Q: What does transition-state theory on r²SCAN+rVV10 give for the reaction O-[C5H13O2Si]* + Mo(NtBu)2(NMe2)2 → O-Mo(NtBu)2(NMe2)* + [C5H13O2Si]NMe2 (Mo(NtBu)2(NMe2)2 = bis(tert-butylimido)bis(dimethylamido)molybdenum) at a full inhibitor layer of trimethoxy(propyl)silane (bound by Si(nPr)(OMe)3 + H* → SiC5H13O2* + CH4O; 2.8 per nm²) on amorphous SiO2 surface bearing 4.1 OH groups per nm² (A = 1.45 nm², P = 10 Pa) (remark: not checked against measurements; from a constrained structure, not a true saddle; one patch of a glass that a learned potential made; the final products' energy is unknown; the slab has a lower form; with estimated vibrations)?
A: The log₁₀ of the net reaction rate per surface site (s⁻¹) at 150 °C, side reactions ignored is -55.8, the log₁₀ of the net reaction rate per surface site (s⁻¹) at 250 °C, side reactions ignored is -46.7 and the log₁₀ of the net reaction rate per surface site (s⁻¹) at 350 °C, side reactions ignored is -40.5.